DFT results

According to PBEsol on r2SCAN geometries, Mn dissolved in Pd₂Si (#189) (rich limits set by the pure elements or spontaneous vacancies, ignoring other compounds) (remark: the same calculation in r2SCAN missed its lab check) has an equilibrium activation energy of diffusion by Pd vacancies, from its most stable site (Pd-rich) of 4.37 eV and an equilibrium activation energy of diffusion by Pd vacancies, from its most stable site (Si-rich) of 1.86 eV.
According to HSE, Nb on Hf's site next to Si on Hf's site in monoclinic HfO2 (P21/c) (net spin 1 μB at charge -2 and 2 μB at charge -3) (remark: may be a broken-symmetry spin state; the pair isn't bound at some charges; such energies were too low in their lab check) has a vertical photoionization energy (electron release from charge -3) of 1.57 eV.
According to optB88-vdW//rev-vdW-DF2, the reaction Ru(hfac)2(CO)2* → Ru(CF3C(O)CC(CF3)O)(hfac)(CO)2* + H* on Ru(0001) precovered with 5.0 H per nm² (1.59 nm² cell, hfac: hexafluoroacetylacetonate) (remark: the same calculation in rev-vdW-DF2 missed its lab check on clean surfaces' barriers; the search may have missed a lower arrangement of the layer; any barrier to entering the layer is left out) has an energy of the transition state relative to the gas-phase reactant of -2.29 eV.
At the RPBE//r2SCAN+rVV10 level, the reaction Al(SCH3)2* + F* + CH3SH(g) → Al(SCH3)3* + HF(g) at a top Al atom (originally bonded to 3 O and 3 F) on F-terminated α-Al₂O₃(0001) (15.3 F/nm²) (1.37 nm² cell) (remark: not checked against measurements; a state may be metastable) shows a reaction energy of the ligand's uptake of 0.79 eV.
According to HSE06-D3(BJ)//r2SCAN+rVV10, the reaction Y-O-H* + SiCl4 → Y-O-SiCl3* + HCl (next cycle's ligand exchange; following O-H* + YCp3 → O-Y(C5H5)2* + CpH and then O-Y(C5H5)2* + H2O → O-Y(C5H5)(OH)* + CpH and then O-Y(C5H5)(OH)* + H2O → O-Y(OH)2* + CpH; the grafted Y is bonded to three O and one OH of the surface) on α-cristobalite SiO2(101) with 4.9 single silanols per nm² (1.63 nm² cell) (remark: a surface group had already gained or lost an atom, unlike in the equation; the starting fragment isn't quite the equation's) has a calculated gap of the thin slab with its surface states (before the step) of 6.60 eV, a highest occupied level of the slab (before the step, relative to vacuum) of -7.75 eV, a lowest unoccupied level of the slab (before the step, relative to vacuum) of -1.15 eV, a calculated gap of the thin slab with its surface states (after the step, with any gaseous product gone) of 7.01 eV, a highest occupied level of the slab (after the step, with any gaseous product gone, relative to vacuum) of -8.36 eV and a lowest unoccupied level of the slab (after the step, with any gaseous product gone, relative to vacuum) of -1.35 eV.
According to HISS, the F_O defect in a-In-Zn-O (In/Zn = 1/2) (mean over sites) (remark: a learned potential made the glass; not checked against measurements; some of the neutral vacancies are shallow in r2SCAN, and may ionise in a larger cell) has a Fermi level, counted upwards from the conduction band minimum, at which the ion takes two electrons and parts into a neutral O vacancy and a distant ion (charge +1) of 0.45 eV.
At the r²SCAN level, vacancy-compensated Lu-doped Pca2₁ HfO₂, Lu on 6.25% of cation sites and vacancies on 1.56% of O sites ((001) film at 0% biaxial strain, one quasi-random Hf30Lu2O63 cell, uniform polarization reversal through the tetragonal structure) (remark: the same calculation in r2SCAN+rVV10 missed its lab check; real films switch at far lower fields) shows an intrinsic coercive field from the path's steepest slope (forward) of 15.0 MV/cm and an intrinsic coercive field from the path's steepest slope (backward) of 13.8 MV/cm.
At the r²SCAN level, interstitial N in W2C (P-31m) (another low site, N next to 6 W and 1 C, host C displaced off the lattice sites, 2.02 Å from the nearest ideal W site) shows a Bader charge of N of -1.60 e and a Bader volume of N of 8.6 Å³.